| Crystal | Space group | System | Functional | Remark | Result |
|---|---|---|---|---|---|
| Al7BN8 | Cm | C on Al's site, an ordered alloy, on the 4b site with 4 N neighbours at a mean 1.90 Å | HSE | - | closest carbon–nitrogen distance, charge state -3 1.29 Å; displacement of C from the lattice site in charge state -3 1.93 Å |
| the gas-phase protolysis RhF6 + CH3CH2OH → Rh(CH3CH2O)F5 + HF | - | - | ωB97M-V//ωB97X-D3(BJ) | this method missed its lab check on transition metals' reaction enthalpies; spin-contaminated; a ground state's spin is unsure; a species has a lower, rearranged form | enthalpy of reaction at 298 K -151.7 kJ/mol; free enthalpy of reaction ΔrG at 100 °C and 1 bar -151.8 kJ/mol; free enthalpy of reaction ΔrG at 200 °C and 1 bar -151.7 kJ/mol; free enthalpy of reaction ΔrG at 300 °C and 1 bar -151.8 kJ/mol; free enthalpy of reaction ΔrG at 400 °C and 1 bar -152.0 kJ/mol |
| initially bare Si-Co-Si-trilayer-terminated CoSi2(111) after adsorption of 24.6 O per nm² | - | removal of one surface atom as CoO(g), 1.10 nm² supercell | r²SCAN+rVV10 | not checked against measurements; a rebuilt layer, which a real surface needn't reach; an upper bound; the slab may be too thin | removal energy at the easiest site found, with any ligands taken from the surface 8.22 eV |
| zinc monoselenide (ZnSe) | - | Na at an interstitial site (Na_i), most stable configuration on the diffusion path | r²SCAN | not checked against measurements | relaxation volume at charge +1, Fermi level at the top of the valence band 17.4 Å3; Ω_rel for q = +1 with EF at the conduction-band minimum 27.9 Å3 |
| hydrolysis of the Si–N bond in the SiCN cluster model SiF3-NHCH3 by H2O in aqueous solution | - | microsolvated by 3 additional waters, in pure water, associative channel | ωB97M-V/SMD//B3LYP-D4 | this method missed its lab check; a structure keeps a stray imaginary mode | ΔG of TS2 vs. separated reactants (H transfer, 25 °C) 18.5 kJ/mol |
| N2H4* on CH3-precovered Ru(0001), 5.9 CH3 nm⁻² | - | supercell area of 1.02 nm² | rev-vdW-DF2 | - | minimum bond length from adsorbed-species nitrogen to surface ruthenium 2.19 Å; d_N–H of the adsorbed species 1.03 Å; N–N bond length in the adsorbate 1.48 Å |
| Ga3AlP4 | P-43m, no. 215 | F at an interstitial site (F_i), ordered alloy | DD-RSH-CAM | a lower state may be missing; this method missed its lab check | transition level ε(1+/1-) measured from the VBM 0.56 eV; transition level ε(1+/1-) measured down from the CBM 1.81 eV |
| indium gallium zinc oxide (InGaZnO4) | P2/m, no. 10 | Li–N defect pair (Li_Zn–N_O), with an ordered cation distribution, O site with local environment 2 Ga + 2 Zn, mean neighbour distance 2.03 Å, net spin moment 1 μB when the charge is +3 and 2 μB when it is +2, in a metastable geometry when it is +3 | HSE | it has rearranged away from the named sites; one charge is never the lowest (negative U); one charge would lose its carrier to a band; such values missed their lab check | effective mode energy in charge state +3, one-dimensional +3/+2 configuration coordinate 28 meV; structural relaxation energy of the q = +2 state from the atomic positions of the q = +3 state 1.53 eV; Huang–Rhys factor for lattice relaxation after the charge-state change +3 → +2, evaluated in charge state +2 43; effective mode energy in charge state +2, one-dimensional +3/+2 configuration coordinate 32 meV; emission linewidth at 0 K for electron capture by the +3 charge state 0.58 eV |
| a Ga dangling bond (backed by three N) with added H near the interface of SiO2 on the polar faces of Al0.25Ga0.75N | - | 0.6 Å into the Al0.25Ga0.75N from interface 1, the metal face, (0001), of Al0.25Ga0.75N against SiO2 | HSE | one site in one model; shallow levels aren't counted; a lower structure may be missing; a form with H as a separate proton is probably lower | lowest-energy charge state over the entire Al0.25Ga0.75N bandgap 0.00 e |
| cubic strontium titanium trioxide | - | Er-on-Ti substitution (Er_Ti) | HSE | the host's gap is unsure; set by a bond between the host's own atoms, which hardly bind the guest; not checked against measurements; 4f levels left out | transition level ε(1+/1-) measured from the VBM 0.60 eV; transition level ε(1+/1-) measured down from the CBM 2.73 eV |
| the aqueous cleavage of the Si-N bond of Si(NH2)2(OH)-NHSiH3 (a cluster model of silicon nitride) by water | - | 6 further explicit waters, in pure water, associative path | PBE0-D3(BJ)/SMD//B3LYP-D4 | this method missed its lab check; in ωB97M-V/SMD it lies below a neighboring minimum, so is no barrier from that side | ΔG of TS1 for Si-O bond formation at 25 °C with respect to the separate reactants 43.9 kJ/mol; ΔG of TS2 vs. separated reactants (H transfer, 25 °C) 35.2 kJ/mol; G(TS3, 2 H transfers) − ΣG(isolated reactants) at 25 °C 29.0 kJ/mol; ΔG(TS5) vs. separated reactants (H transfer, 25 °C) 11.6 kJ/mol; Gibbs free energy of TS6 (Si-N bond cleavage) relative to the separated reactants at 25 °C 3.5 kJ/mol |
| bare monoclinic HfO2(-111) | - | one impact of a neutral 25 eV Ar atom, incident at 75° from the normal, on a line that passes 1.67 Å from Hf 0.9 Å below the top and 1.94 Å from O 0.4 Å below the top, slab at 0 K | r²SCAN molecular dynamics | not checked against measurements; one trajectory, not a mean | exit angle of the scattered Ar from the surface normal 73 degrees; Ar scattering angle on reflection (0 = undeflected) 32 degrees |
| gas-phase protolysis Nb((CH3)3CN)(N(CH3)2)3 + CH3CH(CH3)OH → Nb(CH3CH(CH3)O)((CH3)3CN)(N(CH3)2)2 + HN(CH3)2 | - | - | transition-state theory with Eckart tunneling on PW6B95-D3(BJ)//ωB97X-D3(BJ) | the same calculation in ωB97M-V missed its lab check on rates; overstated, as the saddle lies below the reactants | decadic logarithm of the reaction rate constant in cm³ per molecule per second at 100 °C in the high-pressure limit -13.7; decadic logarithm of the reaction rate constant in cm³ per molecule per second at 200 °C in the high-pressure limit -14.2; decadic logarithm of the reaction rate constant in cm³ per molecule per second at 300 °C in the high-pressure limit -14.6; decadic logarithm of the reaction rate constant in cm³ per molecule per second at 400 °C in the high-pressure limit -14.8 |
| zinc-blende SiGe | - | W at an interstitial site (W_i), an ordered alloy, charge +1, spin 1/2, about C3v symmetry, nucleus: Si with 4 Ge at 2.40 to 2.43 Å and 1 W at 2.52 Å, 2.52 Å from the atom with the most spin | HSE | sensitive to the k-mesh; rough, as it's sensitive to the k-mesh; the isotropic part lacks core polarization | isotropic hyperfine constant a(²⁹Si) 50.5 MHz; axial component b of the ²⁹Si hyperfine tensor (A∥ = a + 2b) 0.00 MHz |
| diamond cubic Si | Fd-3m | In on Si's site next to interstitial Ni, net spin 1 μB at charge 0 and 0 μB at charge -1, in a metastable form at charge 0 | DD-r²SCAN | depends on the cell's size | generalized coordinate change ΔQ, charge states 0/-1 0.64 amu^½ Å; peak atomic displacement for the 0/-1 charge-state pair 0.05 Å |
| surface reaction hfac(ads) + H2O(ads) → Hhfac(ads) + OH(ads) on Ir(100) | - | Hhfac: hexafluoroacetylacetone (enol), hfac: hexafluoroacetylacetonate | harmonic transition-state theory on optB88-vdW//rev-vdW-DF2 | the same calculation in rev-vdW-DF2 missed its lab check on barriers; a lower minimum lies just before the saddle | log10 of the forward rate constant in s⁻¹ at 200 °C, per site at unit coverages 9.6; log10 of the forward rate constant in s⁻¹ at 300 °C, per site at unit coverages 9.8; log10 of the forward rate constant in s⁻¹ at 400 °C, per site at unit coverages 9.9 |